DFT results

When PbCdMnCl6 in P-31c is calculated with r2SCAN+U+rVV10, the first-neighbor distance r(Mn–Cl) is 2.54 Å, the first-neighbor distance r(Cd–Cl) is 2.62 Å and the first-neighbor distance r(Pb–Cl) is 2.89 Å. When Rh4InAs3 in No. 44 is calculated with r²SCAN, the first-neighbor distance r(Rh–As) is 2.37 Å and the first-neighbor distance r(Rh–In) is 2.76 Å.